At the DFT-HSE06 level, NaYP2S6 (space group #2) shows a unit-cell edge length a of 6.974 Å, a cell length b of 7.188 Å and a lattice parameter c of 9.174 Å. At the DFT-PBEsol level, a (001)-oriented surface of Sr2Au (space group #58) (6.7 Å thick layer) shows a calculated energy gap of 0.0 eV. According to DFT-PBEsol, Sr3PbO4 (space group #221) has a ΔE_f of -2.4 eV/atom. According to DFT-PBEsol, a nanosheet of CdSn2O2Br2 (space group #12) (3L) has an E_vac − E_CBM of 3.8 eV.